{"compound": "bare β-Ga2O3(010)", "system": "reaction GaCl3(TMEDA)* + 3 H* (on O) → Ga vacancy holding 3 H + GaCl3(TMEDA)(g) (TMEDA = tetramethylethylenediamine) at a top Ga atom (originally bonded to 3 O), 1.37 nm² cell", "method": "RPBE//r2SCAN+rVV10", "remark": "not checked against measurements; a state may be metastable; the surface is metastable, as it has a lower form", "desorption energy of the etch product [eV]": 0.28}